Calculated properties

Ni3HoB2 in P6/mmm; DFT (r2SCAN) (remark: not the ground state); net magnetic moment 0.6 μB per atom
SnHgAs2 in Cm; DFT-PBEsol (remark: doubtful); density of states within about 0.4 eV of the Fermi level 0.215 states/eV per atom
Ni6Se in R-3m; DFT (r2SCAN); volume 11 Å³ per atom
Ga4P3As in R3m; DFT-PBEsol; hole mass (harmonic mean over directions) 0.181 m_e